C15 CaPd2 (space group Fd-3m) by r2SCAN → phonon-limited resistivity at 300 K along the best direction 20.26 μΩ cm
Co7Fe3 (space group P4/mmm, #123), (105) surface by r²SCAN+rVV10 → surface energy 2.94 J/m2
La2Pt8As (space group Amm2) by PBEsol with the coupling to phonons → Sommerfeld coefficient γ 13.29 mJ/(mol K²)
Sr4SeS3 (space group Pm-3m, #221) by r2SCAN → lattice thermal conductivity along a at 300 K by the Boltzmann equation in r2SCAN 9.07 W/(m K), lattice thermal conductivity along b at 300 K by the Boltzmann equation in r2SCAN 9.07 W/(m K), lattice thermal conductivity along c at 300 K by the Boltzmann equation in r2SCAN 9.07 W/(m K), free path beyond which half of the heat is carried at 300 K by the Boltzmann equation in r2SCAN 84.2 nm, mean lattice thermal conductivity with one isotope of each element at 300 K by the Boltzmann equation in r2SCAN 9.18 W/(m K), share of the heat-carrying phonons' scattering that is by four-phonon collisions at 300 K by the Boltzmann equation in r2SCAN 7.7 %